Q: What does r²SCAN+rVV10 give for Sb2OS2 in P4/nmm?
A: The Bader partial charge averaged over Sb sites is 1.54 e, the Bader partial charge averaged over O sites is -1.27 e and the Bader partial charge averaged over S sites is -0.91 e.